α-BaZrP$_{2}$O$_{8}$ (C2/m) was studied in r²SCAN, where its atomic volume equals 15.0 A^3/atom.
Within vdW-DF2, tetragonal NiAgCu$_{2}$ (P4mm) (remark: doubtful: it relaxed to a cell whose proportions differ from the given one's by over 8%) is found to have an atomic volume of 14.3 A^3/atom.